DFT results

GFN1-xTB (tight binding) run on monoclinic InAlGa6P8 (Pm), uniaxial ε_[010] = +1.6%, ε⊥ = 0 finished: energy relative to the unstrained cell = 2.157 meV/atom, uniaxial stress, positive in tension = 1.899 GPa
PET-OMat-S (machine-learned potential) run on Ti2Fe4SnC (P4/mmm), -3.6% biaxial strain in the (100) plane finished: energy relative to the unstrained cell = 34.01 meV/atom, mean in-plane stress, positive in tension = -14.09 GPa
PET-OMat-S (machine-learned potential) run on hexagonal Li3Mn2La (P6/mmm), -2.4% [1-100] uniaxial strain finished: energy relative to the unstrained cell = 1.108 meV/atom, uniaxial stress, positive in tension = -0.812 GPa
PET-OMAD-S (machine-learned potential) run on β-tin Si, +1.2% [110] uniaxial strain finished: energy relative to the unstrained cell = 1.005 meV/atom, uniaxial stress, positive in tension = 1.811 GPa
CHGNet 0.3.0 (machine-learned potential) run on trigonal Al3CuCo (P3m1), +2% isotropic strain within the (11-20) plane finished: energy relative to the unstrained cell = 3.953 meV/atom, mean in-plane stress, positive in tension = 2.204 GPa
optB88-vdW run on rhombohedral ordered Mg0.5Zn0.5O (R-3m), +3% [0001] uniaxial strain finished: energy relative to the unstrained cell = 7.842 meV/atom, uniaxial stress, positive in tension = 8.585 GPa
PET-MAD-S 1.6 (machine-learned potential) run on Ti2SnMoS8 (C2/m), +3.6% shear strain between [010] and [100] finished: energy relative to the unstrained cell = 2.988 meV/atom, shear stress = 1.276 GPa
MACE-MPA-0 (machine-learned potential) run on orthorhombic Ta2LiKO6 (Pmm2), uniaxial ε_[010] = +1.6%, ε⊥ = 0 finished: energy relative to the unstrained cell = 3.259 meV/atom, uniaxial stress, positive in tension = 4.928 GPa
DFT (PBEsol) run on monoclinic ordered In0.75Ga0.25N (Pm), (010) biaxial strain, ε∥ = +2%, ε⊥ = 0 finished: energy relative to the unstrained cell = 11.05 meV/atom, mean in-plane stress, positive in tension = 6.185 GPa
MACE-MPA-0+D3(BJ) (machine-learned potential) run on GaAlN2 (P3m1), +0.75% biaxial strain in the (0001) plane finished: energy relative to the unstrained cell = 1.618 meV/atom, mean in-plane stress, positive in tension = 3.095 GPa
PET-MAD-S 1.6 (machine-learned potential) run on ordered Hf0.4Zr0.6S2, sheet, +1.2% in-plane biaxial strain finished: energy relative to the unstrained cell = 3.134 meV/atom, mean in-plane stress, positive in tension = 1.040 N/m
SCC-DFTB (tight binding) run on cubic diamond (C), +0.5% isotropic strain within the (001) plane finished: energy relative to the unstrained cell = 1.126 meV/atom, mean in-plane stress, positive in tension = 6.347 GPa